First-principles data

Crystal  System  Functional  Remark  Result
bare W(110)  HfCl4 adsorbed on a full inhibitor layer of pyridine (bound by pyridine → C5H4N* + ½ H2; 4.7 per nm²), less one molecule per cell,, 1.48 nm² cell, gas at 10 Pa  transition-state theory on optB88-vdW//r2SCAN+rVV10  not checked against measurements; the inhibitors move aside, over an unknown barrier; with estimated vibrations  log10 of the equilibrium fractional coverage by the intact molecule, ignoring reactions (250 °C) 0.0
gaseous YH2(OH)  name: dihydrido(hydroxo)yttrium  ωB97X-D3(BJ)  -  zero-point energy 0.568 eV; lowest harmonic wavenumber 83 cm-1; highest harmonic wavenumber 4000 cm-1
Rh4 cluster adsorbed on monolayer MoS2  lowest form found, unreacted with the surface  HSE06+D3(BJ)//r2SCAN+rVV10  the same calculation in r2SCAN+rVV10 missed its lab check  binding energy per atom against isolated adatoms (positive if bound) 0.56 eV; binding energy per atom against free atoms (positive if bound) 3.28 eV; energy to split into adsorbed clusters of 2 and 2 atoms 1.20 eV
amorphous InGaZnO4 of low density (5.24 g/cm³)  O atom (bonded to 1 In, 1 Ga and 1 Zn; 2.31 Å from the defect) at an O vacancy (charge +2; the missing O was bonded to 2 Ga and 2 Zn; nearest metals Zn at 1.8 Å, Zn at 2.5 Å, Ga at 2.5 Å, Ga at 2.6 Å and Zn at 3.5 Å)  r²SCAN  such values missed their lab check; a learned potential made the glass; includes a lasting rearrangement of the glass  quadrupole coupling C_Q of ¹⁷O 6.09 MHz; field-gradient asymmetry η 0.17
wurtzite AlN with Mg on 8.33% of the cation sites and Hf on 8.33% of the cation sites  stress-free, one quasi-random Al40Mg4Hf4N48 cell  HSE06  -  longitudinal sound speed along c at open circuit 9.13 km/s
MoCl2⁻ + NH2 dissociation channel of gas-phase MoCl2(NH2)⁻  -  ωB97M-V//ωB97X-D3(BJ)  not checked against measurements  dissociation energy at 0 K 2.84 eV
GaEt3 adsorbed on amorphous Si3N4 with 4.3 NH2 and 4.3 NH per nm²  coverage 0.86 per nm², intact  r2SCAN+rVV10  one small patch, and a learned potential made the glass; the surface is metastable, as it has a lower form  shortest bond from adsorbate Ga to surface N 2.15 Å; largest change in Ga-C bond length on adsorption 0.031 Å
Ca-substituted m-phase HfO2 (P21/c) with a Ca cation fraction of 6.25% and a compensating O-vacancy fraction of 3.12%  clamped to the polar phase's (001) plane at 0% biaxial strain, in its own lowest orientation, one quasi-random Hf30Ca2O62 cell  r2SCAN+rVV10  not checked against measurements  shortest edge of the pseudocubic cell 5.023 Å; middle edge of the pseudocubic cell 5.241 Å; longest edge of the pseudocubic cell 5.282 Å
hydroxylated α-cristobalite SiO2(101) with 4.9 single silanols per nm²  etch step (*CH2)(*O)2SiF + HF(g) → (*O)2SiF2 + *CH3 (HF breaking the Si-C back bond; CH2 in place of one of the site's O neighbours), 1.63 nm² cell  RPBE//r2SCAN+rVV10  r2SCAN+rVV10 missed its lab check on barriers  activation barrier (from the adsorbed state) 2.38 eV; transition-state energy (relative to the separated reactants) 1.97 eV; reverse barrier 1.75 eV
Ru(CH2C(CH)CH2) adsorbed on Al-terminated RuAl(100) precovered with 1.9 tmm per nm²  1.07 nm² cell, tmm: trimethylenemethane  rev-vdW-DF2  -  net Bader charge on the adsorbate -2.83 e; work function change on adsorption 0.31 eV; highest harmonic wavenumber of the adsorbate 3046 cm-1
Cl-terminated Si(100)-(2×1) (one Cl per dimer atom)  one impact of a neutral 15 eV Ar atom, incident along the normal, aimed at a point 0.1 Å from the highest atom, which is Cl, on a line that passes 0.10 Å from Cl 1.9 Å above the top and 0.67 Å from Si at the top, slab at 0 K, at the moment of the greatest force on the projectile  r2SCAN+rVV10 on r2SCAN geometries  not checked against measurements; one trajectory, not a mean  potential energy (relative to the slab at rest and the projectile far away) 8.33 eV
N* on Co/Si-terminated CoSi2(110)  -  rev-vdW-DF2  -  shortest bond from adsorbate N to surface Si 1.66 Å; shortest bond from adsorbate N to surface Co 2.22 Å